{"formula": "CsMnInCl6", "sg": "P312, No. 149", "case": "(11-20) surface plane, film thickness 13.1 Å", "xc": "r2SCAN+rVV10", "remark": "doubtful: it includes the strain energy of another functional's geometry", "surface formation energy [J/m^2]": 0.24}